Calculated properties

GGA-PBEsol predicts that Nb on the Ti site (Nb_Ti) (site 2 of 2) in AlTi2N (R3m, #160) (sublattice concentration 1/14) has an electronic density of states near the Fermi level (within about 0.4 eV) of 0.427 states/eV per atom.
GGA-PBEsol predicts that N on the B site (N_B) in α-MoB2 (P6/mmm, #191) (N doping level: 6.25%) has an electronic density of states near the Fermi level (within about 0.4 eV) of 0.419 states/eV per atom.
r²SCAN predicts that Co on the Pt site (Co_Pt) (site 2 of 3) in Pt3Ti4ZrSi8 (Pm, #6) (sublattice concentration 1/6) has an electronic density of states near the Fermi level (within about 0.4 eV) of 0.529 states/eV per atom.
GGA-PBEsol gives GaCu2AgS4 (Pmn21, #31) an electronic density of states near the Fermi level (within about 0.4 eV) of 0.617 states/eV per atom.
SG4 gives Cu on the Zn site (Cu_Zn) in Al3ZnSc2 (P63/mmc, #194) (sublattice concentration 1/6) an electronic density of states near the Fermi level (within about 0.4 eV) of 0.707 states/eV per atom.
vdW-DF2 predicts that ZnPtSc (Cmcm, #63) has an electronic density of states near the Fermi level (within about 0.4 eV) of 0.516 states/eV per atom.
r²SCAN predicts that Se on the Te site (Se_Te) in Sc2GeTe (R3m, #160) (sublattice concentration 1/7) has an electronic density of states near the Fermi level (within about 0.4 eV) of 0.263 states/eV per atom.
vdW-DF predicts that Ag on the Hf site (Ag_Hf) (8-fold site) in Hf5Ge3 (P63/mcm, #193) (sublattice concentration 1/20) has an electronic density of states near the Fermi level (within about 0.4 eV) of 0.534 states/eV per atom.
HSE gives a neutral Zr vacancy defect (Vac_Zr) (3-fold site) in Zr3C2S (P63/mmc, #194) (48 atoms per supercell) an electronic density of states near the Fermi level (within about 0.4 eV) of 0.171 states/eV per atom.
GGA-PBEsol gives Al2Rh6B (Fm-3m, #225) an electronic density of states near the Fermi level (within about 0.4 eV) of 0.737 states/eV per atom.
r²SCAN gives Al4Zn3PdCa2 (P-4m2, #115) an electronic density of states near the Fermi level (within about 0.4 eV) of 0.429 states/eV per atom.
HSE predicts that a neutral Sc vacancy (next to 2 C and 1 O) in Sc8C3Se4O (R-3m) (32-atom cell) has an electronic density of states near the Fermi level (within about 0.4 eV) of 0.103 states/eV per atom.